DFT results

compound & symmetry & case & functional & ionization energy [eV] \\
\hline
ordered Hg0.5Zn0.5Se(11-20) slab & R3m & 6.2 Å slab & PBEsol & 5.52 \\
ZnPtO2 & P4/nmm & ultrathin sheet, number of layers: 2 & LAK & 5.91 \\
ordered Mg0.5Zn0.5O(11-20) slab & R-3m & 7.5 Å slab & PBEsol & 4.71 \\
ordered Cd0.5Zn0.5Se0.5Te0.5(11-20) slab & R3m & 8.8 Å slab & PBEsol & 5.52 \\
AlGaP2 & P3m1 & (11-20) surface, 7.8 Å film & PBE & 5.70 \\
AuBr & P42/ncm & sheet, 1 layer & PBEsol+D3(BJ) & 5.32 \\
ordered Ga0.8Al0.2As(11-20) slab & R3m & 4.1 Å slab & PBE & 5.30 \\
Bi2Sb4Se9 & - & ultrathin sheet & PBE+D3(BJ) & 5.46 \\
Sb2SeTe2 & Pm & (010) surface, 10.5 Å film & PBE & 4.86 \\
TlSe-type TlInTe2 & I4/mcm & (101) surface, 10.7 Å film & LDA & 4.80 \\
ilmenite-type LiNbO3 & R-3 & (0001) surface, 18.9 Å film & PBEsol & 6.75 \\
BeCdSn2P4 & I-4 & (100) surface, 5.7 Å film & PBE & 4.61 \\